Crystal & Space group & Case & Method & Result \\
\hline
CdCa$_4$Ba & No. 123 & biaxial ε$_∥$ = +1.5%, (001) plane & AM05 & density of states within about 0.2 eV of the Fermi energy 1.014 states/eV per atom; ΔE vs. the undeformed cell 0.746 meV/atom; mean in-plane stress (negative in compression) 0.335 GPa \\
L21 AlCo$_2$Mn & - & biaxial ε$_∥$ = -1.2%, (111) plane & r2SCAN & density of states within about 0.2 eV of the Fermi energy 0.524 states/eV per atom; Fermi-surface average of v$_F$ 1.899 10⁵ m/s; spin polarization P close to the Fermi level 40.73 %; maximum local spin moment 2.874 μ_B; ΔE vs. the undeformed cell 4.901 meV/atom; mean in-plane stress (negative in compression) -5.980 GPa \\
CdTe & P63/mmc & - & LDA & density of states within about 0.2 eV of the Fermi energy 0.255 states/eV per atom; Fermi-surface average of v$_F$ 5.017 10⁵ m/s \\
Ga$_4$SeTe$_5$ & No. 166 & - & rVV10 & density of states within about 0.2 eV of the Fermi energy 0.451 states/eV per atom \\
tetragonal yttrium dicarbide & - & uniaxial strain ε = +2% along [110] & r2SCAN & density of states within about 0.2 eV of the Fermi energy 0.247 states/eV per atom; Fermi-surface average of v$_F$ 9.478 10⁵ m/s; ΔE vs. the undeformed cell 3.392 meV/atom; applied uniaxial stress (σ > 0 for tension) 3.763 GPa \\
AlMo$_5$ & No. 65 & - & r2SCAN & density of states within about 0.2 eV of the Fermi energy 0.905 states/eV per atom \\
CrHf$_2$N$_3$ & No. 71 & biaxial ε$_∥$ = -0.75%, (001) plane & HSE06 & density of states within about 0.2 eV of the Fermi energy 0.169 states/eV per atom; spin polarization P close to the Fermi level -11.46 %; maximum local spin moment 2.916 μ_B; ΔE vs. the undeformed cell 2.030 meV/atom; mean in-plane stress (negative in compression) -4.090 GPa \\
GaInAsSb & No. 99 & - & PBEsol & density of states within about 0.2 eV of the Fermi energy 0.362 states/eV per atom; Fermi-surface average of v$_F$ 8.315 10⁵ m/s; directionally averaged bare plasma frequency 5.704 eV; in-plane Drude plasma frequency 6.760 eV; Drude ħω_p (c-axis component) 2.496 eV; mean ρ$_0$ × λ over crystal directions 14.39 10⁻¹⁶ Ω m² \\